am-InGaZnO4, O atom (neighbours Ga at 1.90 Å (which has 4 O), Ga at 1.90 Å (4 O), Zn at 2.09 Å (4 O), Zn at 2.20 Å (5 O); 2.72 Å from the defect) at an O vacancy (charge +2; the missing O was bonded to 1 Ga and 3 Zn; nearest metals Zn at 2.1 Å, Zn at 2.6 Å, Zn at 2.7 Å, Ga at 2.9 Å and In at 3.5 Å), 1 eV broadening, energy scale calibrated to ZnO's measured peak; LAK with a full core hole on r2SCAN geometries (remark: not checked against measurements; a learned potential made the glass); cross section at the 1st of 4 maxima in the O K-edge NEXAFS spectrum 0.92 Mb; O K-edge absorption cross section at the 2nd of 4 peaks 0.86 Mb; O K-edge XANES peak cross-section (peak 3 of 4) 0.55 Mb; oxygen K-edge X-ray absorption cross section at peak 4 of 4 0.56 Mb